Compound & Space group & System & Functional & Remark & Result & lab value \\
\hline
monoclinic Bi2K5Sb2 & No. 12 & - & r2SCAN+rVV10 & - & theoretical density 3.94 g cm⁻³; E_hull (compound itself excluded from the hull) 4 meV per atom; cohesive energy E_c 2.22 eV atom⁻¹; N(E_F) 0.22 per eV per atom & - \\
orthorhombic LiNaSe & No. 62 & - & r2SCAN+rVV10 & - & G 24 GPa; Young's modulus E 59 GPa & - \\
trigonal Ga3AgScTb & No. 156 & (0001)-oriented surface & r²SCAN & - & surface energy 1.32 J/m^2 & - \\
monoclinic MnY2Si2 & No. 12 & - & r²SCAN & - & G 70 GPa; Young's modulus E 167 GPa & - \\
orthorhombic Fe3B & No. 63 & - & r²SCAN & - & total magnetic moment per atom 1.81 μB per atom & - \\
monoclinic MnBiO3 & No. 15 & - & r²SCAN & - & theoretical density 8.50 g cm⁻³; E_hull (compound itself excluded from the hull) 36 meV per atom; cohesive energy E_c 4.48 eV atom⁻¹ & MnBiO3 (perovskite): density = 8.43 g/cm³ (from unit-cell volume) \\
tetragonal ZrMg2Sc3 & No. 123 & - & r²SCAN & - & relative spread of the superconducting gap over the Fermi surface (r2SCAN, with any SOC correction) 191 %; intrinsic London penetration depth from r²SCAN, with any correction for spin-orbit coupling 73 nm; intrinsic coherence length ξ_0 (r²SCAN, SOC-corrected where applicable) 780 nm; electron–phonon coupling constant times mean square phonon energy (r2SCAN, including any spin–orbit correction) 133 meV²; logarithmically averaged phonon energy ħω_log 15.5 meV & - \\
tetragonal Zn3HoCa2 & No. 123 & - & r²SCAN & 4f moments left out & total magnetic moment per atom 0.00 μB per atom & - \\
orthorhombic ordered Mg0.8Zn0.2Se & No. 36 & temperature: 900, bands: hse06, carriers: holes, doping: 19 & phonons at Γ and the response to a field (r2SCAN) & - & static dielectric constant ε_s (AMSET input) 7.2; effective polar optical phonon energy ħω_po 39 meV & - \\
cubic CdPo & No. 216 & - & r²SCAN & - & r2SCAN λ_ep at a hole doping of 0.05 h⁺/atom 0.25; ω_log (r2SCAN, 0.05 holes/atom) 3.3 meV; anisotropic T_c at a doping of 0.05 holes per atom (r2SCAN) 0.0 K; SC transition temperature (r2SCAN, hole-doped, 0.05 h⁺/atom) 0.0 K & - \\
cubic Ni6Pr12Sb & No. 204 & - & r²SCAN & 4f moments left out & total magnetic moment per atom 0.00 μB per atom & - \\
Al2Si4O10(O2) & P-1 & - & r2SCAN+rVV10 & - & lattice thermal conductivity κ_a at 300 K from r2SCAN BTE calculations 26.92 W m⁻¹ K⁻¹; κ_lat,b (300 K, BTE, r2SCAN) 27.77 W m⁻¹ K⁻¹; c-axis κ_lat at 300 K from first-principles Boltzmann transport (r²SCAN) 3.11 W m⁻¹ K⁻¹; r2SCAN BTE mean free path Λ_50 at 50% thermal conductivity accumulation at 300 K 38.9 nm; directionally averaged lattice thermal conductivity κ_l at 300 K for a monoisotopic composition (Peierls–Boltzmann equation, r2SCAN) 19.89 W m⁻¹ K⁻¹; four-phonon contribution to the total scattering rate of heat-carrying phonons at 300 K (BTE, r2SCAN) 7.9 % & - \\
orthorhombic Dy2TeS2 & No. 71 & temperature: 300 & PBEsol & - & lattice thermal conductivity along the most conductive direction at 300 K from the Boltzmann transport equation with PBEsol 3.11 W m⁻¹ K⁻¹; orientation-averaged κ_ph at 300 K with all elements monoisotopic, from PBEsol Boltzmann transport 2.30 W m⁻¹ K⁻¹; four-phonon scattering fraction for heat-carrying phonons at 300 K (BTE, PBEsol) 25.1 %; phonon mean free path at 50% cumulative lattice thermal conductivity at 300 K (BTE, PBEsol) 10.0 nm; κ_L along a at 300 K (PBEsol, phonon BTE) 2.40 W m⁻¹ K⁻¹; b-axis lattice thermal conductivity κ_lat at 300 K (PBEsol, phonon BTE) 3.11 W m⁻¹ K⁻¹ & - \\
CuSb & P63/mmc & - & r2SCAN, harmonic & - & r2SCAN wavenumber of the lowest Γ-point optical phonon (negative when imaginary) 53 cm^-1; max. phonon frequency at q = 0 (r2SCAN, without NAC) 208 cm^-1; lowest phonon frequency at cell-doubling wave vectors from r2SCAN (negative values denote imaginary modes) 48 cm^-1; frequency of the most unstable phonon mode from r2SCAN (negative, or 0 if all modes are stable) 0 cm^-1; maximum phonon frequency (r2SCAN) 212 cm^-1; r2SCAN phonon frequency averaged over all modes 115 cm^-1 & - \\
monoclinic CdCuAgSiSe4 & No. 7 & - & r²SCAN & - & volume per atom 24.0 Å3/atom & - \\
PdCu4 & P42/m & (111) surface & r²SCAN & - & surface energy 1.73 J/m^2 & - \\
Au3Al & Pmmn & - & r²SCAN & - & G 20 GPa; Young's modulus E 57 GPa & - \\
chalcopyrite BeSnAs2 & I-42d & (110) surface & r²SCAN & - & valence band maximum below the vacuum level 5.15 eV & - \\
Ag4GeTe4 & P21/c & - & r²SCAN & - & volume per atom 29.5 Å3/atom & - \\
monoclinic Sr3Ge2P4 & No. 14 & - & AMSET without the carriers' screening of phonons (r2SCAN's bands fitted to HSE06's, with spin-orbit coupling) & - & μ_p at 600 K from AMSET 12 cm² V⁻¹ s⁻¹; p-type PF_max (AMSET, 600 K) 3.9 μW/(cm K²); Seebeck coefficient calculated with AMSET at 600 K and a hole concentration of 10¹⁹ cm⁻³ 348 uV/K; peak p-type ZT at 600 K with an assumed lattice thermal conductivity 0.21; AMSET hole mobility along the second-best axis at 600 K 11 cm² V⁻¹ s⁻¹; polar optical phonon scattering rate of holes in the pure crystal at 600 K 156.3 per ps & - \\
triclinic TaDyO4 & No. 2 & - & HSE06 & 4f levels left out & theoretical E_g^dir 5.51 eV; bandgap calculated with spin–orbit coupling (SOC) 5.27 eV & - \\
monoclinic Rb2SiS3 & No. 12 & - & r²SCAN & - & maximum directional lattice thermal conductivity at 300 K from the Boltzmann transport equation with r2SCAN 0.74 W m⁻¹ K⁻¹; increase in κ_L from natural abundance to isotopically pure at 300 K in r2SCAN 1.34 % & - \\
Sr2Zn3Ge & Pmm2 & wavelength: 1000, thickness: 10 & r2SCAN, for the best-conducting or the mean polarisation & above a zero of ε1 at 0.97 eV that is too damped to count & first plasmon energy E_p (best-conducting or mean polarisation) 2.76 eV & - \\
cubic Ga3ZnGd & No. 221 & - & r2SCAN+rVV10 & - & bulk modulus 77 GPa & - \\
orthorhombic AlCo2Gd2 & No. 71 & - & r²SCAN & - & formation energy per atom -0.23 eV atom⁻¹ & - \\
Ba3Gd2O7 & I4/mmm & - & r²SCAN & the magnetic order is undecided & maximum local moment m_max 6.61 Bohr magnetons; saturation magnetization 0.65 T; absolute spin polarisation at the Fermi level 100 %; ferromagnetic stabilization energy relative to the lowest competing magnetic order 2 meV per magnetic atom & - \\
monoclinic Ga3Fe6Mn & No. 11 & - & r²SCAN & - & maximum local moment m_max 3.39 Bohr magnetons; saturation magnetization 1.71 T; absolute spin polarisation at the Fermi level 23 %; ferromagnetic stabilization energy relative to the lowest competing magnetic order 29 meV per magnetic atom & - \\
monoclinic HgNa3F7 & No. 8 & - & r²SCAN & - & volume per atom 14.0 Å3/atom & - \\
chalcopyrite MgGeP2 & - & - & r2SCAN's bands fitted to HSE06's (with spin-orbit coupling) & - & bandgap of the input band structure (HSE06 with SOC) 1.99 eV & - \\
tetragonal CuNb3 & No. 129 & - & r²SCAN & - & theoretical density 8.58 g cm⁻³; E_hull (compound itself excluded from the hull) 33 meV per atom; cohesive energy E_c 5.77 eV atom⁻¹; N(E_F) 0.83 per eV per atom & - \\
monoclinic ThK2S3 & No. 12 & - & r²SCAN & - & maximum directional lattice thermal conductivity at 300 K from the Boltzmann transport equation with r2SCAN 2.34 W m⁻¹ K⁻¹ & - \\
rhombohedral Sr6ScAlB6O18 & No. 148 & - & r2SCAN, from the elastic constants & - & longitudinal elastic wave velocity of the polycrystalline aggregate 6.42 km s⁻¹; transverse elastic wave velocity v_t of the polycrystalline material 3.62 km s⁻¹; θ_D from the elastic constants C_ij 524 K & - \\